Computed values

formula & case & method & remark & result \\
\hline
Si4O5N2 on Si(001) & Si dangling bond (backed by three Si, a centre of the Pb family) with added O near the interface, 0.9 Å into the Si from interface 1 & TASK & one site in one model; one charge is only metastable; a lower structure may be missing; the passivant also bonds to other atoms; its rebonding leaves an atom further out short of a bond; the same calculation in HSE06 missed its lab check & transition level above valence band of Si (+1/0) -0.11 eV \\
B_Si with additional H near the SiO₂/Si(001) interface of model 3 & depth in Si = 7.7 Å, relative to interface 1 & r2SCAN meta-GGA & one site in one model; one charge is only metastable; the passivant doesn't stay bonded at the defect; its depth differs with its charge; the same calculation in HSE06 missed its lab check & transition level above valence band of Si (-1/-2) 1.32 eV \\
O vacancy with added 2 H near the interface of La-doped HfO2/SiO2 on Si(001) & 0.2 Angstrom into the amorphous HfO₂ layer from interface 2, the first SiO₂–HfO₂ interface & HISS & one site in one model; the same calculation in HSE06 missed its lab check & transition level above valence band of Si (+2/0) 1.21 eV \\